According to transition-state theory on rev-vdW-DF2//r2SCAN+rVV10 (no better than guessing on published processes), the initial uptake of triisobutylaluminium with no inhibitor on bare W(110) versus amorphous Si3N4 with 4.3 NH2 and 4.3 NH per nm² (precursor at 10 Pa) (remark: this method missed its lab check on sticking probabilities; first steps on ideal surfaces, not a film's selectivity; one patch of a glass that a learned potential made; the slab has a lower form; this approach missed its lab check on selectivity; uptake on Si3N4 is rough; uptake on W(110) may be too high) has a log10 of the W(110)/Si3N4 uptake rate ratio at 150 °C of 0.0 and a log10 of the W(110)/Si3N4 uptake rate ratio at 350 °C of 4.4.